Simulation summary

crystal	space group	case	theory	remark	result
orthorhombic GaMg14Zn	No. 38	-	revTPSS	doubtful: it includes the strain energy of another functional's geometry	ΔE_f -0.01 eV per atom
monoclinic InO7ScSi2	No. 5	-	SevenNet-l3i5 (machine-learned potential)	-	ΔE_f -2.70 eV per atom
PbSrHf2O6	Fm-3m	-	r²SCAN	-	ΔE_f -3.28 eV per atom
CoI2Pd5	-	atomically thin sheet	GGA-PBEsol	-	near-Fermi-level density of states (DOS, window half-width ≈ 0.2 eV) 1.213 states/eV per atom; spin polarisation in the vicinity of the Fermi level -61.62 %; maximum site-projected spin moment 2.305 μB
HgS	P63mc	started as P63mc (form 2)	GGA-PBE	doubtful: it includes the strain energy of another functional's geometry	total energy with respect to the P63mc structure (form 1) 0.36 meV atom⁻¹
monoclinic NiPdPt2Si4	No. 6	uniaxial [001] strain of +1%	PET-OMat-S (machine-learned potential)	-	atomic volume 14.5 Å^3/atom
Bi2GeTe4	-	atomically thin sheet, in-plane strain: +1%, biaxial	GGA-PBE	-	elastic strain energy 1.188 meV atom⁻¹; mean normal membrane stress (tension positive) 0.961 N/m
tetragonal HfPtRuSi2	No. 119	-	PET-OMat-S (machine-learned potential)	without LO-TO splitting	top zone-centre optical mode 558 cm^-1